DFT results

DFT (PBEsol) gives a single Co adatom at a type-A step edge (square microfacet) of Rh(111) an energy at the step's foot relative to the terrace of -1.015 eV.